First-principles data

| Compound | Case | Theory | Remark | Result |
|---|---|---|---|---|
| 4H-SiC | substitutional zinc on the carbon site (Zn<sub>C</sub>), 4H polytype, hexagonal (h) C site, charge +1, 3 unpaired electrons, no free-carrier scattering, 1e20 defects/cm³ | HSE06 (partly with r²SCAN force constants) + T-matrix and Boltzmann transport | the same calculation in r2SCAN missed its lab check on dopants that give free carriers; the defect's scattering is probably a little low; leaves out scattering by the defect's spin or reorientation; from a small supercell, whose images affect the defect strongly | mean inverse phonon lifetime at 2 THz from defect-induced force-constant changes alone 0.28 ns⁻¹; mean inverse phonon lifetime at 3 THz from defect-induced force-constant changes alone 1.6 ns⁻¹; mean inverse phonon lifetime at 4 THz from defect-induced force-constant changes alone 6.7 ns⁻¹; mean inverse phonon lifetime at 6 THz from defect-induced force-constant changes alone 260 ns⁻¹; mean inverse phonon lifetime at 8 THz from defect-induced force-constant changes alone 130 ns⁻¹; mean inverse phonon lifetime at 12 THz from defect-induced force-constant changes alone 110 ns⁻¹ |
| homogeneous gas-phase silylation step AlH(CH<sub>3</sub>)<sub>2</sub> + SiH<sub>4</sub> → Al(SiH<sub>3</sub>)(CH<sub>3</sub>)<sub>2</sub> + H<sub>2</sub> | - | transition-state theory with Eckart tunneling on CCSD(T)//ωB97X-D3(BJ) | not checked against measurements | log₁₀ of the rate coefficient in cm³ molecule⁻¹ s⁻¹ at 100 °C in the high-pressure limit -28.8; log₁₀ of the rate coefficient in cm³ molecule⁻¹ s⁻¹ at 200 °C in the high-pressure limit -25.5; log₁₀ of the rate coefficient in cm³ molecule⁻¹ s⁻¹ at 300 °C in the high-pressure limit -23.3; log₁₀ of the rate coefficient in cm³ molecule⁻¹ s⁻¹ at 400 °C in the high-pressure limit -21.7 |
| gas-phase DEA reaction SiFClI2 + e⁻ → SiFI2 + Cl⁻ | - | ωB97M-V//ωB97X-D3(BJ) | not checked against measurements | thermochemical threshold E<sub>th</sub>(0 K) 1.01 eV |
| non-crystalline InGaZnO<sub>4</sub> formed by cooling at 3 kelvin per picosecond | O atom (bonded to 1 In, 1 Ga and 2 Zn; 3.64 Å from the defect) at interstitial H (charge +1; as a hydroxyl; nearest metals Ga at 2.3 Å, In at 2.5 Å, In at 2.8 Å, In at 3.1 Å and Zn at 3.2 Å) | r²SCAN | not checked against measurements; a learned potential made the glass; without the cell's charged background, about 0.2 eV higher per unit of positive charge; with the core hole its sign may differ | ΔE<sub>B</sub>(O 1s, initial state) with respect to the pristine-film O average -0.09 eV; initial-state O 1s core-level shift (CLS) from the same atom's binding energy in the pristine structure 0.01 eV |
| gaseous CH2NH2⁻ | singlet, anion of: aminomethyl radical | ωB97X-D3(BJ) | the ion is at best metastable | sum of Hirshfeld atomic charges in the CH<sub>2</sub> group -0.73 e; sum of Hirshfeld atomic charges in the NH<sub>2</sub> group -0.27 e |
| amorphous Ta2O5 with 4.7 OH per nm² | reaction O-[C5H13O2Si]* + MoO2Cl2 → O-MoO2Cl* + [C5H13O2Si]Cl at a full inhibitor layer of trimethoxy(propyl)silane (bound by Si(nPr)(OMe)3 + H* → SiC5H13O2* + CH4O; 1.6 per nm²), less one molecule per cell,, 1.27 nm² cell, gas at 10 Pa | transition-state theory on optB88-vdW//r²SCAN+rVV10 | not checked against measurements; an unconfirmed saddle; one patch of a glass that a learned potential made; the separated products may be too high; the slab has a lower form; with estimated vibrations | log10(net TOF / s⁻¹) at 250 °C, without competing reactions -9.1; log10(net TOF / s⁻¹) at 400 °C, without competing reactions -7.2; log10(net TOF / s⁻¹) at 550 °C, without competing reactions -6.0 |
| an O vacancy near the interface of SiO2 on Si0.5Ge0.5(001) strained to Si | 0.9 Å into the Si0.5Ge0.5 from interface 1, total charge 0, reaction: Si-Si + H2 → Si-H + H-Si | HSE06 | one path at one site in one model; not checked against measurements | TS energy referenced to the separated reactants, neutral site and gas-phase H<sub>2</sub> 1.63 eV; ΔE<sub>FS</sub> vs. neutral site + H<sub>2</sub>(g) -0.46 eV |
| wurtzite GaN containing 8.33 at.% boron relative to total cations | (0001) film at -1% biaxial strain, one quasi-random Ga44B4N48 cell | r²SCAN | the same calculation in r2SCAN+rVV10 missed its lab check | optical dielectric constant normal to the c-axis 5.29; electronic dielectric constant along [0001] 5.55 |